First-principles data

GeAsP (space group C2) | r2SCAN+rVV10 | ΔE_hull: 60 meV/atom | energy of cohesion: 3.53 eV atom⁻¹ | ρ_calc: 3.89 g cm⁻³
Ti₄ScN₅ (space group Immm), (010) surface plane, terminated by Ti4ScN5 over Ti4ScN5 | r²SCAN | mean in-plane tensile surface stress: 4.2 N/m
ordered LiTa₀.₇₅Nb₀.₂₅O₃ (space group R3), lithium diffusion via vacancies, ion charge: 1, path: the easiest | HSE06 on a learned potential's paths | migration barrier: 1.22 eV
ZrCuSi (space group Pnma), (101) surface, ending in Zr2Si over Cu | r²SCAN | vertical relaxation of surface zirconium (negative towards the centre of the slab): -0.12 Å | vertical relaxation of surface silicon (negative towards the centre of the slab): -0.05 Å
ScMg5In2 (space group Amm2), (011) surface, ending in 2 Mg over MgIn and, on the other side, ending in ScMg over MgIn | r²SCAN | average surface energy of the two slab faces: 0.82 J m⁻² | mean surface stress (f_xx + f_yy)/2 (tension positive): 0.9 N/m
ordered Sr₀.₇₅Ca₀.₂₅O (space group Cmmm), calcium monovacancy, optimal growth conditions for forming the defect | r2SCAN with HSE06 band edges | formation energy with the Fermi level at midgap: 0.47 eV
β-gallium sesquioxide (space group C2/m), interstitial gallium | HSE06 (remark: shallow levels aren't counted) | most positive stable net charge: 3 e | most negative stable charge state: 1 e
Ba₃Sb₂S₇ (space group C2/c), sulfur monovacancy, 8f site at (0.05, 0.25, 0.18), most favorable growth conditions for the defect | r2SCAN+rVV10 with HSE06 band edges (remark: further charges may be stable) | formation energy (charge 0, Fermi level at VBM): 0.00 eV | formation energy (charge -2, Fermi level at VBM): 2.82 eV
GaPdLiF₆ (space group P3̄1c), (101̄0) surface plane, terminated by half a plane of Pd₂F₄ over LiGaF₄ | r²SCAN | energy of occupied surface states above the valence band maximum: 0.62 eV | lowest empty surface level below the bottom of the conduction band: 0.35 eV | mean in-plane tensile surface stress: -0.8 N/m
BaV3O8 (space group P21/m), (001) surface, ending in O over O and V, from the bulk band edges | HSE06 | electron affinity χ: 5.68 eV
TiMgN₂ (space group R3̄m), (101̄4) surface plane, terminated by TiMgN2 over TiMgN2, from the bulk band edges | HSE06 | VBM depth below vacuum: 4.56 eV
ordered MgSe₀.₂S₀.₈ (space group I4/mmm), nitrogen-for-selenium substitution, optimal growth conditions for forming the defect | r2SCAN with HSE06 band edges (remark: further charges may be stable) | formation energy with the Fermi level at midgap: 0.90 eV